Compound; Space group; Theory; Fermi-level density of states [per eV per atom]
monoclinic La₃Fe₂Si₄; C2/m; r2SCAN; 0.42
tetragonal Pd₅Pt₄Ge₄; I4/m; r2SCAN; 0.27
orthorhombic Y₄PuSe₅; Immm; r2SCAN; 0.54
trigonal Sc₄Zr₂S₉; P3̄c1; r2SCAN; 0.26
rhombohedral chromium gallium carbide; R3m; r2SCAN; 0.45
orthorhombic SrTaS₃; Pnma; r2SCAN; 0.19
hexagonal Ti₂Zn₂GaAl; P6̄m2; r2SCAN; 0.35
orthorhombic Am₂Pd₂Zn; Immm; r2SCAN; 0.62
monoclinic Ni₂RhSe₆; C2/m; r2SCAN+rVV10; 0.24
tetragonal Ta₂W₂Ru; I4/mmm; r2SCAN; 0.65
tetragonal Sc₅Ni₂PtIn₂; P4/mbm; r2SCAN; 0.64
Fe2Pd6Au; C2/m; r2SCAN; 0.63